Simulation summary

TaNb4VN6 (space group P-6, no. 174), uniaxially strained by +2% along [1-100] by LAK → DOS near EF (about ±0.4 eV) 0.178 states/eV per atom
FePt3Ni2 (space group P2/m, no. 10) by DFT (PBE) → DOS near EF (about ±0.4 eV) 1.164 states/eV per atom, degree of spin polarisation around EF -38.22 %, highest spin moment of any atom 3.036 μ_B
VGe2Sb (space group P3m1, no. 156) by rev-vdW-DF2 → DOS near EF (about ±0.4 eV) 0.718 states/eV per atom
Nb2WMoSe8 (space group Pmm2), -2.25% uniaxial strain along [001] by r²SCAN+D3(BJ) (remark: doubtful: the average over energy may be far from the value at the Fermi level itself, and can even change the other way) → DOS near EF (about ±0.4 eV) 0.432 states/eV per atom